1. tetragonal SnCd4SiO8 in I-4, #82: HSEsol calculated bandgap energy 2.44 eV
2. monoclinic HfZrO4 (hafnium zirconium oxide) in Pc, #7: HSE06@PBE calculated bandgap energy 6.04 eV